Calculated properties

(110) tetragonal Ta-Ru-Au compound TaRuAu surface (I4mm), slab thickness = 11.7 Å by DFT-PBEsol -> computed E$_{g}$ 0.00 eV
monoclinic PbGe$_{2}$Br$_{6}$ (C2/m) by r2SCAN+rVV10 -> unit cell dimension a 17.26 Å, lattice parameter b 4.107 Å, c 8.083 Å, D$_{calc}$ 4.894 g/cc, nearest-neighbor distance averaged over all atoms 2.823 Å, interaxial angle β in the conventional cell 99.87 deg
(100) orthorhombic Pb$_{4}$SnSe$_{2}$Te$_{3}$ surface (Imm2), slab thickness = 8.9 Å by SOGGA -> ionisation energy 4.59 eV
(10$\bar{1}$0) hexagonal Mn-Cu-In compound MnCu$_{4}$In surface (P6$_{3}$mc), slab thickness = 4.2 Å by DFT (r2SCAN) -> vacuum work function 4.19 eV
PuOsB4 (Cmmm), (010) surface, 9.4 Å film by DFT-PBEsol (remark: not the ground state) -> net magnetization 0.70 μB per atom
Sc2Au4ZnGa (R-3m) by DFT (r2SCAN) -> unit cell dimension a 4.630 Å, c 22.68 Å, D$_{calc}$ 11.98 g/cc, nearest-neighbor distance averaged over all atoms 2.807 Å, shortest interatomic contact 2.784 Å
cubic double perovskite Ba$_{2}$CaReO$_{6}$, La at the Ba position (La$_{Ba}$), sublattice concentration 1/8 by PET-OMat-S (machine-learned potential) -> ΔE$_{sub}$ -0.49 eV
Cd6Zn2S2AsSe5 (Pm), close pair by WC (remark: doubtful) -> M$_{tot}$ per cell 0.002 Bohr magnetons, maximum site-projected spin moment 0.001 Bohr magnetons
orthorhombic La$_{3}$Al$_{3}$Si (lanthanum aluminum silicide) (Imm2), (010)-oriented surface, slab thickness = 4.4 Å by PET-MAD-S 1.6 (machine-learned potential) -> specific surface energy 1.16 J/m²
(100) tetragonal Nb-Rh-Zn compound NbRh$_{2}$Zn surface (I4/mmm), slab thickness = 4.0 Å by DFT (r2SCAN) -> vacuum work function 4.66 eV
trigonal Mn$_{2}$N (manganese nitride) (P$\bar{3}$1m), O at the N position (O$_{N}$) (site 1 of 2), sublattice concentration 1/9 by DFT (r2SCAN) -> unit cell dimension a 4.887 Å, c 4.395 Å, average distance from the dopant site to its 6 nearest neighbors 2.003 Å, change in average atomic volume 1.520 %
SrO4Cl2 (Ccce) by HSE06+D3 -> computed E$_{g}$ 4.36 eV
(11$\bar{2}$0) trigonal Ru-Ni-Cu compound Ru$_{2}$NiCu$_{5}$ surface (P3m1), slab thickness = 3.9 Å by DFT (r2SCAN) (remark: doubtful) -> specific surface energy 2.09 J/m²
orthorhombic Hf-Pd-Cu compound HfPd$_{2}$Cu (Pmmn) by DFT-PBEsol (remark: without LO-TO splitting) -> highest-frequency Γ mode without LO–TO splitting 214 cm⁻¹
monoclinic CuAlTe$_{2}$ (copper aluminum telluride) (Pm) by rVV10 -> computed minimum direct band gap 0.735 eV; vs experimental value: CuAlTe2 (chalcopyrite, I-42d): band gap = 2.06 eV (300 K)
rhombohedral In$_{5}$NP$_{4}$ (R3m) by hybrid DFT (HSE06) -> computed E$_{g}$ 0.00 eV
Ba2CuO3 (Immm), Zn substituting for Cu, 1 in 5 by DFT-PBEsol -> electronic density of states near the Fermi level (within about 0.4 eV) 0.141 states/eV per atom
tetragonal Mg-Mn-Au compound Mg$_{2}$MnAu$_{9}$ (P4/mmm), neutral Au-site vacancy (V$_{Au}$) (site 1 of 4), 24-atom supercell, referenced to the pure elements by DFT (r2SCAN) -> defect formation enthalpy ΔH$_{f}$ 0.68 eV
(100) tetragonal Fe-Rh-Pt compound FeRh$_{2}$Pt surface (I$\bar{4}$m2), slab thickness = 7.6 Å by vdW-DF2 -> net magnetization 0.98 μB per atom
Pt4Pd3Ni (C2/m) by SOGGA -> electronic density of states near the Fermi level (within about 0.4 eV) 1.571 states/eV per atom, spin polarisation of the electronic states near the Fermi level -17.79 %, maximum site-projected spin moment 0.793 Bohr magnetons
monoclinic Y-Rh-Ga compound Y$_{6}$Rh$_{5}$Ga (C2/m), neutral interstitial C atom (C$_{i}$), 24-atom supercell, referenced to the pure elements by DFT-PBEsol -> defect formation enthalpy ΔH$_{f}$ 0.81 eV
monoclinic Co$_{2}$NiB (cobalt nickel boride) (C2) by DFT (r2SCAN) -> electronic density of states near the Fermi level (within about 0.4 eV) 0.696 states/eV per atom, spin polarisation of the electronic states near the Fermi level -49.77 %, maximum site-projected spin moment 1.799 Bohr magnetons
orthorhombic WCrB (tungsten chromium boride) (Pnma), (001)-oriented surface, slab thickness = 10.6 Å by DFT (r2SCAN) -> specific surface energy 3.74 J/m²
monoclinic PbSnSSe (Cm), neutral Se-site vacancy (V$_{Se}$) (site 2 of 2), 36-atom supercell, referenced to the pure elements by r2SCAN+rVV10+SOC (remark: doubtful: it includes the strain energy of another functional's geometry) -> defect formation enthalpy ΔH$_{f}$ 1.99 eV